First-principles data

When a neutral S vacancy defect (v_S) in S1 Zn1 (#44) (+0.75% biaxial (110) strain, 32-atom supercell, Zn-rich conditions) is calculated with DFT (PBEsol), the formation energy is 2.18 eV.
When a neutral S vacancy defect (v_S) (site 1 of 2) in Ga1 In3 S6 (#146) (30-atom cell, chemical potentials of the pure elements) is calculated with DFT (PBEsol) (remark: doubtful), the formation energy is 1.61 eV.
When a neutral O vacancy defect (v_O) in 3R-CuRhO2 (biaxially strained by +3% in the (0001) plane, supercell of 28 atoms, pure-element chemical potentials) is calculated with DFT (PBE) (remark: doubtful: it includes the strain energy of another functional's geometry), the formation energy is 2.18 eV.
We ran MACE-MPA-0 (machine-learned potential) on neutral S on the Se site (S_Se) in Mo2 S3 Se1 (#31) (24-atom cell, chemical potentials of the pure elements) (remark: doubtful: it includes the strain energy of another functional's geometry) and found that its formation energy is -0.48 eV.
We ran DFT (PBEsol) on a neutral In vacancy defect (v_In) (site 2 of 2) in In3 N4 Sc1 (#123) (biaxially strained by -3% in the (001) plane, supercell of 32 atoms, pure-element chemical potentials) and found that its formation energy is 3.65 eV.
When a neutral Se-on-S antisite (site 2 of 2) in Cd5ZnS2Se4 (P3m1) (36-atom cell, from the pure elements) is calculated with SevenNet-l3i5 (machine-learned potential), the formation energy is 0.04 eV.
When neutral Cu at an interstitial site (Cu_i) in Al1 B1 Sb2 (#160) (28-atom cell, chemical potentials of the pure elements) is calculated with DFT (PBEsol) (remark: doubtful: it includes the strain energy of another functional's geometry), the formation energy is 1.13 eV.
When a neutral O vacancy defect (v_O) (next to 3 Al) in Al1 Ga1 O3 (#8) (30-atom cell, chemical potentials of the pure elements) is calculated with DFT (PBE) (remark: doubtful: it includes the strain energy of another functional's geometry), the formation energy is 6.37 eV.
When a neutral C vacancy defect (v_C) in C1 Si7 (#38) (32-atom simulation cell, Si-rich chemical potentials) is calculated with PET-OMat-S (machine-learned potential), the formation energy is 2.76 eV.
We ran rVV10 on neutral P on the As site (P_As) in As1 Cr1 P1 (#12) (36-atom cell, chemical potentials of the pure elements) (remark: doubtful: it includes the strain energy of another functional's geometry) and found that its formation energy is -0.62 eV.
We ran r2SCAN meta-GGA on a neutral Mo vacancy defect (v_Mo) (next to 2 Mo, 1 Se and 5 Te) in a sheet of Mo3 Se2 Te6 W1 (24-atom cell, chemical potentials of the pure elements) (remark: doubtful: it includes the strain energy of another functional's geometry) and found that its formation energy is 2.62 eV.
When neutral Li at an interstitial site (Li_i) in Al5 As6 In1 (#1) (24-atom cell, chemical potentials of the pure elements) is calculated with DFT (PBEsol), the formation energy is 0.26 eV.
When a neutral Al vacancy defect (v_Al) in Al1 Cu1 Ni1 (#44) (27-atom cell, chemical potentials of the pure elements) is calculated with DFT (PBE) (remark: doubtful), the formation energy is 2.27 eV.
We ran PET-MAD-S 1.6 (machine-learned potential) on a neutral Ge vacancy defect (v_Ge) (4-fold site) in Ge3 N8 Si3 (#166) (28-atom cell, chemical potentials of the pure elements) and found that its formation energy is 8.70 eV.
We ran SevenNet-0 (machine-learned potential) on neutral Li on the Ta site (Li_Ta) (site 1 of 2) in K1 Li1 O6 Ta2 (#146) (30-atom cell, chemical potentials of the pure elements) and found that its formation energy is 11.42 eV.
We ran DFT (PBE) on a neutral Au vacancy defect (v_Au) in Au2 Mn1 (#139) (27-atom simulation cell, Mn-rich chemical potentials) and found that its formation energy is 0.92 eV.
When a neutral Ni vacancy defect (v_Ni) in Al2 Ni1 (#139) (27-atom simulation cell, Ni-rich chemical potentials) is calculated with DFT (PBE) (remark: doubtful: it includes the strain energy of another functional's geometry), the formation energy is 1.76 eV.
When a neutral Ga vacancy defect (v_Ga) (next to 1 Ga and 3 S) in Ga1 In1 S1 Se1 (#156) (32-atom cell, chemical potentials of the pure elements) is calculated with PET-OMat-S+D3(BJ) (machine-learned potential), the formation energy is 2.76 eV.
We ran PET-OMat-S (machine-learned potential) on neutral Y on the Ga site (Y_Ga) in Ga1 N3 Sc1 Y1 (#156) (24-atom cell, chemical potentials of the pure elements) and found that its formation energy is -2.70 eV.
When a neutral Sb vacancy defect (v_Sb) in GaSb-I (32-atom simulation cell, Ga-rich chemical potentials) is calculated with DFT (PBEsol) (remark: doubtful: it includes the strain energy of another functional's geometry), the formation energy is 2.71 eV.
We ran PET-OMat-S (machine-learned potential) on a neutral Bi vacancy defect (v_Bi) (site 1 of 2) in a sheet of Bi2 In1 Sb1 Te6 (20-atom cell, chemical potentials of the pure elements) and found that its formation energy is 1.79 eV.
When neutral Si on the Ge site (Si_Ge) in Ge1 Mg2 O6 Si1 (#146) (40-atom cell, chemical potentials of the pure elements) is calculated with DFT (PBEsol) (remark: doubtful: it includes the strain energy of another functional's geometry), the formation energy is -2.83 eV.
When a neutral Mo vacancy defect (v_Mo) (next to 1 Se and 5 Te) in Mo1 Se1 Te1 (#8) (24-atom cell, chemical potentials of the pure elements) is calculated with r2SCAN+rVV10, the formation energy is 3.34 eV.
When a neutral vacancy (v_Mg) in hexagonal close-packed Mg (36-atom cell, chemical potentials of the pure elements) is calculated with PET-OMat-S (machine-learned potential), the formation energy is 0.85 eV. Experimentally, Mg (hcp, P63/mmc) has a vacancy formation energy of 0.89 eV.